α-Al<sub>2</sub>O<sub>3</sub> in R-3c, Cd dopant on an Al site (Cd<sub>Al</sub>), charge +1, spin 1, about C3 symmetry, nucleus: Cd with 6 O at 2.04 to 2.15 Å, part of the defect, 2.15 Å from the atom with the most spin | DD-PBE0 on HSE06 geometries (remark: the isotropic part lacks core polarization) | isotropic part of the hyperfine interaction with cadmium-111: 543 MHz | b(¹¹¹Cd) [A∥ = a + 2b]: 4.35 MHz
wurtzite GaN in P6<sub>3</sub>mc, F dopant on a N site neighboring a Cd dopant on a Ga site (F<sub>N</sub>–Cd<sub>Ga</sub>), charge 0, spin 1/2, about C1 symmetry, nucleus: Cd with 3 N at 2.15 to 2.18 Å and 1 F at 2.36 Å, part of the defect, 3.13 Å from the atom with the most spin | HSE06 (remark: this charge is never the stable one; the isotropic part lacks core polarization) | isotropic part of the hyperfine interaction with cadmium-111: -601 MHz | b(¹¹¹Cd) [A∥ = a + 2b]: -35.8 MHz
zinc-blende GaP in F-43m, Cd on Ga's site next to Mg on Ga's site, charge -1, spin 1/2, about Cs symmetry, nucleus: Cd with 4 P at 2.48 to 2.52 Å, part of the defect, 2.52 Å from the atom with the most spin | r2SCAN on HSE06 geometries (remark: the isotropic part lacks core polarization) | isotropic part of the hyperfine interaction with cadmium-111: 106 MHz | b(¹¹¹Cd) [A∥ = a + 2b]: -24.9 MHz